DFT results

Within HSE06, hexagonal Fe1 Ga2 Mn1 O12 Rh4 in #187 is found to have a density ρ of 6.85 g/cc.

orthorhombic O2 S1 in #41 was studied in r2SCAN+rVV10, where its density ρ equals 2.09 g/cc and its cohesive energy equals 3.99 eV/atom. In experiments on O2 S1 (phase not stated), the density is 1.928 g/cm³ (82 K).

Within r2SCAN, monoclinic Bi1 Cu8 in #14 is found to have a density ρ of 9.36 g/cc, a ΔE vs. competing phases of 21 meV per atom, a cohesive energy of 3.69 eV/atom and a DOS at EF of 0.28 per eV per atom.

Within r2SCAN, orthorhombic Ge5 Sc2 in #63 is found to have a density ρ of 5.36 g/cc, a ΔE vs. competing phases of 111 meV per atom, a cohesive energy of 4.32 eV/atom and a DOS at EF of 0.45 per eV per atom.

Within r2SCAN+rVV10, monoclinic Cu1 Pt1 Se2 in #12 is found to have a density ρ of 9.07 g/cc, a ΔE vs. competing phases of 130 meV per atom, a cohesive energy of 4.12 eV/atom and a DOS at EF of 0.24 per eV per atom.

Within r2SCAN+U, monoclinic Cl2 Cr1 H1 O1 in #15 is found to have a density ρ of 2.74 g/cc.

cubic Al1 Hf1 Pt2 in #225 was studied in r2SCAN, where its density ρ equals 14.95 g/cc, its ΔE vs. competing phases equals 164 meV per atom, its cohesive energy equals 6.40 eV/atom and its DOS at EF equals 0.48 per eV per atom.

Within r2SCAN, tetragonal Al1 Co4 Mn2 Si1 in #123 is found to have a density ρ of 7.50 g/cc, a ΔE vs. competing phases of -14 meV per atom, a cohesive energy of 4.64 eV/atom and a DOS at EF of 0.37 per eV per atom.

Within r2SCAN, tetragonal Ca1 Co1 Mg1 S4 Sn1 in #119 is found to have a density ρ of 3.91 g/cc, a ΔE vs. competing phases of 169 meV per atom, a cohesive energy of 4.06 eV/atom and a DOS at EF of 0.16 per eV per atom.

orthorhombic As1 Fe2 Mo2 Si1 in #26 was studied in r2SCAN, where its density ρ equals 8.32 g/cc, its ΔE vs. competing phases equals 129 meV per atom, its cohesive energy equals 4.84 eV/atom and its DOS at EF equals 0.50 per eV per atom.

rhombohedral Na1 O3 Ru1 in #148 was studied in r2SCAN, where its density ρ equals 4.66 g/cc, its ΔE vs. competing phases equals -23 meV per atom and its cohesive energy equals 4.59 eV/atom.

Within r2SCAN, tetragonal B4 Mn1 Nb2 Si1 V5 in #124 is found to have a density ρ of 6.48 g/cc, a ΔE vs. competing phases of 48 meV per atom, a cohesive energy of 6.01 eV/atom and a DOS at EF of 0.28 per eV per atom.

triclinic Hf2 O5 Ti1 in #1 was studied in r2SCAN+U, where its density ρ equals 8.33 g/cc and its ΔE vs. competing phases equals 53 meV per atom.

Ca2Pd2O5 in P21/m was studied in r2SCAN, where its density ρ equals 5.52 g/cc, its ΔE vs. competing phases equals 81 meV per atom and its cohesive energy equals 4.69 eV/atom.

Rb2Li10Ca7B48F12 in P4/mmm was studied in r2SCAN+rVV10, where its density ρ equals 2.66 g/cc, its ΔE vs. competing phases equals 27 meV per atom and its cohesive energy equals 5.61 eV/atom.

Within optB86b-vdW, monoclinic As2 S2 Te1 in #15 is found to have a density ρ of 4.39 g/cc.

Within r2SCAN, cubic Ga1 Sn1 V2 in #216 is found to have a density ρ of 7.29 g/cc, a ΔE vs. competing phases of 484 meV per atom, a cohesive energy of 3.59 eV/atom and a DOS at EF of 0.76 per eV per atom.

Within r2SCAN, orthorhombic Hf1 Mo1 Ru1 in #51 is found to have a density ρ of 12.64 g/cc, a ΔE vs. competing phases of 81 meV per atom, a cohesive energy of 6.59 eV/atom and a DOS at EF of 0.27 per eV per atom.

SrGe4 in R-3m was studied in r2SCAN+rVV10, where its density ρ equals 5.17 g/cc, its ΔE vs. competing phases equals 56 meV per atom, its cohesive energy equals 3.94 eV/atom and its DOS at EF equals 0.06 per eV per atom.

YbYI5 in C2/m was studied in r2SCAN+rVV10, where its density ρ equals 5.20 g/cc, its ΔE vs. competing phases equals 3 meV per atom and its cohesive energy equals 3.65 eV/atom.

Within r2SCAN+rVV10, SnWO3 in Cmcm is found to have a density ρ of 7.20 g/cc, a ΔE vs. competing phases of 107 meV per atom, a cohesive energy of 5.88 eV/atom and a DOS at EF of 0.14 per eV per atom.

KBa5Ni6O18 in P-62m was studied in r2SCAN, where its density ρ equals 5.71 g/cc, its ΔE vs. competing phases equals 26 meV per atom, its cohesive energy equals 4.81 eV/atom and its DOS at EF equals 0.35 per eV per atom.

Within r2SCAN+rVV10, Mo13P3N12 in P-62m (no spin) is found to have a density ρ of 8.04 g/cc, a cohesive energy of 5.76 eV/atom and a DOS at EF of 0.266 per eV per atom.

Within r2SCAN, hexagonal C1 Hf2 Ta1 in #194 is found to have a density ρ of 13.70 g/cc, a ΔE vs. competing phases of 109 meV per atom, a cohesive energy of 7.55 eV/atom and a DOS at EF of 0.81 per eV per atom.

trigonal Cu1 S1 Te1 Y1 in #156 was studied in r2SCAN+rVV10, where its density ρ equals 5.36 g/cc, its ΔE vs. competing phases equals 58 meV per atom and its cohesive energy equals 4.84 eV/atom.

tetragonal Ru2 Ti1 in #139 was studied in r2SCAN, where its density ρ equals 9.70 g/cc, its ΔE vs. competing phases equals 276 meV per atom, its cohesive energy equals 6.04 eV/atom and its DOS at EF equals 0.93 per eV per atom.

Within r2SCAN+rVV10, monoclinic Cl2 Mo5 O14 in #8 is found to have a density ρ of 4.21 g/cc and a cohesive energy of 5.42 eV/atom.

Within r2SCAN, cubic Mn2 Nb1 W1 in #225 is found to have a density ρ of 11.74 g/cc, a ΔE vs. competing phases of 201 meV per atom, a cohesive energy of 5.05 eV/atom and a DOS at EF of 0.64 per eV per atom.

tetragonal C1 Cr1 Nb1 in #129 was studied in r2SCAN, where its density ρ equals 7.19 g/cc, its ΔE vs. competing phases equals 43 meV per atom, its cohesive energy equals 6.23 eV/atom and its DOS at EF equals 0.35 per eV per atom.

Within r2SCAN, monoclinic Co1 N4 V1 Y2 in #14 is found to have a density ρ of 6.13 g/cc, a ΔE vs. competing phases of 70 meV per atom, a cohesive energy of 5.86 eV/atom and a DOS at EF of 0.04 per eV per atom.

β-AuSe was studied in optB86b-vdW, where its density ρ equals 9.91 g/cc, its ΔE vs. competing phases equals 20 meV per atom and its DOS at EF equals 0.17 per eV per atom.

Within r2SCAN, hexagonal Fe3 Ti4 Zn5 in #187 is found to have a density ρ of 6.70 g/cc, a ΔE vs. competing phases of 27 meV per atom, a cohesive energy of 3.58 eV/atom and a DOS at EF of 0.54 per eV per atom.